| formula | space group | system | theory | remark | result |
|---|---|---|---|---|---|
| Mg₂NiAg | P4/mmm | neutral Ag antisite on the Ni site (Ag_Ni), relative to the pure elements, supercell of 32 atoms | SevenNet-l3i5 (machine-learned potential) | - | energy of formation 0.12 eV |
| YMnVSi₂(100) | I-4m2 | 7.6 Å thin film | PBEsol | doubtful | work function 4.16 eV |